First-principles data

silicon carbide (F$\bar{4}$3m, no. 216), Al interstitial at the Si-core 90° Shockley partial dislocation, Burgers vector 1/6⟨112⟩, line along ⟨110⟩, glide plane (111), core structure: glide set, with the double-period reconstruction, one defect per 12.3 Å of line
functional: r2SCAN
remark: this method missed its lab check in Si
defect–dislocation binding energy for q = +3, positive for attraction: 0.93 eV

GaAs (F-43m), interstitial Ni at the As core of the Lomer edge dislocation, Burgers vector 1/2⟨110⟩, line along ⟨110⟩, glide plane (001), core structure: 5/7 ring, one defect per 16.0 Å of line
functional: HSE06 on r2SCAN geometries
remark: the same calculation in r2SCAN missed its lab check in Si; the crystal between the cell's cores is strongly sheared
defect–dislocation binding energy at E$_{F}$ = E$_{V}$ + 0.28 eV, positive for attraction: 0.24 eV
defect–dislocation binding energy at E$_{F}$ = E$_{V}$ + 0.69 eV, positive for attraction: 0.56 eV

silicon (Fd$\bar{3}$m, no. 227), Nb_Si at the 60° perfect dislocation, Burgers vector 1/2⟨110⟩, line along ⟨110⟩, glide plane (111), core structure: glide set, with a 5/7 ring and its core atoms paired along the line, one defect per 15.4 Å of line
functional: r2SCAN
remark: this method missed its lab check; the clean dislocation would itself be charged
defect–dislocation binding energy at midgap E$_{F}$, q = +1 at the core and q = 0 in the bulk, positive for attraction: 1.71 eV

indium phosphide (F$\bar{4}$3m, no. 216), N_P substitutional defect at a 90° Shockley partial with P core, Burgers vector 1/6⟨112⟩, line along ⟨110⟩, glide plane (111), core structure: glide set, with the double-period reconstruction, one defect per 16.7 Å of line
functional: HSE06 on r2SCAN geometries
remark: the same calculation in r2SCAN missed its lab check in Si
defect–dislocation binding energy at E$_{F}$ = E$_{V}$ + 0.55 eV, positive for attraction: 0.72 eV
defect–dislocation binding energy at E$_{F}$ = E$_{V}$ + 1.35 eV, positive for attraction: 0.90 eV